Simulation summary

When an O atom (bonded to 2 Ga and 1 Zn; 3.75 Å from the defect) at an O vacancy holding one H (charge +1; as H on metal; the missing O was bonded to 1 In and 2 Ga; nearest metals Ga at 2.0 Å, In at 2.1 Å, Ga at 2.2 Å, Ga at 3.1 Å and In at 3.6 Å) in amorphous In-Ga-Zn oxide (In:Ga:Zn = 1:4:1) is calculated with HSE06 on r²SCAN geometries (remark: such values missed their lab check; a learned potential made the glass), the C_Q(¹⁷O) is 6.11 MHz. When a Zn atom (bonded to 5 O at 2.01 to 2.18 Å) in amorphous Ga-Zn oxide (Ga:Zn = 1:5) (defect-free, quenched sample 4) is calculated with HSE06 on r²SCAN geometries (remark: such values missed their lab check; a learned potential made the glass), the ⁶⁷Zn quadrupole coupling constant (C_Q) is 14.8 MHz. We ran r²SCAN+rVV10 on the short-circuited IrO2(100)/Pca2_1-Hf0.5Zr0.5O2(001)/IrO2(100) heterostructure with each electrode terminated by its O plane (8 cation planes thick, ordered alloy, rutile IrO2 strained to fit the film, abrupt single-domain model, polarization counted from cubic fluorite, with 1/2 O removed and 1/2 F added for each outermost cation at its top interface, polarized toward the top interface) (remark: not checked against measurements; the film became distorted at an interface) and found that its bulk value of the average out-of-plane cation–anion polar shift is 0.29 angstrom. When the (Al_{Si} + Al_{Si}) complex in 4H-carborundum (4H polytype, charge 0, spin 1, on the quasi-cubic site of Si and the quasi-cubic site of Si, about Cs symmetry, nucleus: Al with 4 C at 1.96 to 2.00 Å, part of the defect, 1.99 Å from the atom with the most spin, mean of 2 alike) is calculated with DD-PBE0 on HSE06 geometries (remark: the ground state is unsure; probably depends on the cell's size), the quadrupole coupling constant C_Q(²⁷Al) is 4.56 MHz and the spin density integrated over the atom's Voronoi cell is 0.029 electrons. We ran rev-vdW-DF2 on the band of the Si-N stretch of NH2 bonded to Si (2 modes per cell) at the reacting site after the step N-H* + Hf(NMe2)4 → N-Hf(NMe2)3* + HNMe2 on β-Si3N4(10-10) covered with NH2 (4.5 nm⁻²) and NH (4.5 nm⁻²) (simulation cell of 1.3 nm²) (remark: such values missed their lab check in r2SCAN+rVV10; the product may have lower forms) and found that its intensity-weighted ⟨ν̃_harm⟩ is 789 1/cm. We ran r2SCAN on an O atom (bonded to 4 In at 2.07 to 2.46 Å) in amorphous In-Zn oxide (In:Zn = 5:1) (defect-free, quenched sample 7) (remark: such values missed their lab check; a learned potential made the glass) and found that its C_Q(¹⁷O) is 3.37 MHz and its asymmetry parameter of the nuclear quadrupole interaction is 0.28. When interstitial Pd in Ge4Se3S [P-1] (an ordered alloy) is calculated with r²SCAN+rVV10 with HSE06 band edges (remark: a lower state may be missing), the zero-phonon line energy E_ZPL for capture of an electron by the defect with charge +2 is 1.18 eV, the Franck-Condon shift d_FC for capture of an electron by a center of charge +2 is 0.13 eV and the spectral width of the emission at T = 300 K (e⁻ capture, initial q = +2) is 0.20 eV. We ran HSE06 on Al on Si's site with added H near the interface of nitrided SiO2 on the polar faces of 4H-SiC (0.5 Å inside 4H-SiC at interface 1 with nitrided SiO2 (Si face, (0001))) (remark: one site in one model; this method missed its lab check) and found that its isotropic hyperfine constant a_iso for C-13 on the atom carrying the most spin, charge state -1 is 89.2 MHz. When the etch reaction CuCl(s) + iPrOH(g) → Cu(OiPr)(g) + HCl(g) of CuCl bulk [F-43m] is calculated with rev-vdW-DF2//r²SCAN+rVV10 (remark: only r2SCAN+rVV10 has a lab check's verdict), the net reaction energy per atom removed is 3.36 eV. When the step HI* + O* → OH* + I* on the (110) surface of tetragonal MoSi2, Mo/Si-terminated is calculated with rev-vdW-DF2 (remark: this method missed its lab check; the top lies below the separated reactants or products), the activation energy E_a (reference: reactants adsorbed separately) is -0.04 eV. We ran HISS on the (F_{O} + V_{Ga}) complex in monoclinic gallia (Ga site: 4-fold O coordination, mean distance 1.84 Å, O site: 3-fold Ga coordination, mean distance 1.91 Å, net moment 3 μB (q = +1) and 2 μB (q = 0), metastable geometry for q = 0) (remark: the spin is unsure; such values missed their lab check) and found that its vertical PL energy, conduction band electron captured by the defect at q = +1 is 2.13 eV and its E_opt (vertical), electron photoionization to the conduction band from charge 0 is 5.09 eV. When an O atom (bonded to 1 In and 3 Zn; 3.80 Å from the defect) at interstitial H (charge +1; as a hydroxyl; nearest metals Zn at 2.3 Å, Zn at 2.4 Å, Zn at 2.8 Å, Zn at 2.8 Å and Zn at 2.8 Å) in amorphous indium-zinc oxide (1:5 In:Zn) is calculated with LAK on r²SCAN geometries (remark: such values missed their lab check; a learned potential made the glass), the C_Q(¹⁷O) is -4.35 MHz. When one Ca adatom on free-standing monolayer 1T-PtSe2 with one Pt vacancy is calculated with r²SCAN+rVV10 (remark: this method missed its lab check; the atom pulls one of the sheet's from its place), the ΔE_TS for atom permeation, referenced to the gas-phase atom is -3.77 eV, the ΔE_TS for passing through the sheet (ref. bulk Ca) is -1.54 eV and the energy of the penetration transition state referenced to the adatom on the pristine sheet is -0.87 eV. When the reaction Si-CH3 + H2S → Si-SH + CH4 of one molecule with one Si-CH3 bond in hydrogenated amorphous silicon carbide (SiC:H) with 42% H (modelled as Si40C44H60) (at one 1.89 Å bond picked as typical, with the attacked Si bonded to 4 C, and the leaving C to 3 H and 1 Si at angles of 111°, 111° and 112° to the bond) is calculated with r²SCAN on r²SCAN+rVV10 geometries (remark: not checked against measurements; the glass is a bond-switching model), the E(pre-reaction complex) − E(empty glass) − E(free molecule) is 1.19 eV. We ran r2SCAN on diffusion of interstitial P in iridium monosilicide [Pnma] (at the highest saddle point of the 3D migration path, P with 4 Si and 6 Ir neighbors and host Si off-site, while at the energy minimum P displaces one Si and sits on its site) and found that its Bader charge on P is -0.23 e and its V_Bader(P) is 11.2 Å^3. We ran PBEsol on HSE06 geometries on an Ag_{Ti} center in rutile titania [P42/mnm] (charge -2, spin 1/2, about C2h symmetry, nucleus: Ti with 6 O at 1.85 to 2.00 Å, 3.58 Å from the atom with the most spin, mean of 4 alike) and found that its spin density integrated over the atom's Voronoi cell is 0.009 electrons.